Simulation summary

r2SCAN meta-GGA predicts that VMn₃Ir₄ in No. 47 (remark: metallic, and in good metals electrons carry most of the heat) has a K/μ of 1.87, a longitudinal sound velocity of 5.18 km/s, a vt of 2.90 km/s, an average sound speed v_avg of 3.23 km/s, a Debye characteristic temperature of 402 K and a lower limit of lattice thermal conductivity of 1.1 W m-1 K-1.
r2SCAN meta-GGA predicts that TaNiAs in No. 62 (remark: metallic, and in good metals electrons carry most of the heat) has a K/μ of 2.78, a longitudinal sound velocity of 4.98 km/s, a vt of 2.46 km/s, an average sound speed v_avg of 2.76 km/s, a Debye characteristic temperature of 340 K and a lower limit of lattice thermal conductivity of 0.95 W m-1 K-1.
r2SCAN meta-GGA predicts that La₂NCl₃ in No. 72 has a K/μ of 3.33, a longitudinal sound velocity of 3.82 km/s, a vt of 1.77 km/s, an average sound speed v_avg of 1.99 km/s, a Debye characteristic temperature of 204 K and a lower limit of lattice thermal conductivity of 0.48 W m-1 K-1.
r2SCAN meta-GGA predicts that Ca₂Cu₂Au in No. 12 (remark: metallic, and in good metals electrons carry most of the heat) has a K/μ of 2.39, a longitudinal sound velocity of 3.72 km/s, a vt of 1.93 km/s, an average sound speed v_avg of 2.16 km/s, a Debye characteristic temperature of 230 K and a lower limit of lattice thermal conductivity of 0.54 W m-1 K-1.